Computed values

magnesium zinc telluride Mg3Zn2Te5 in I-4m2, No. 119, +2.25% [001] uniaxial strain, lateral dimensions fixed / r2SCAN (remark: without LO-TO splitting) / highest zone-center phonon frequency 293 cm-1
Zr-Au-Cd compound ZrAuCd2 in P4/mmm, No. 123 / r2SCAN (remark: without LO-TO splitting) / highest zone-center phonon frequency 189 cm-1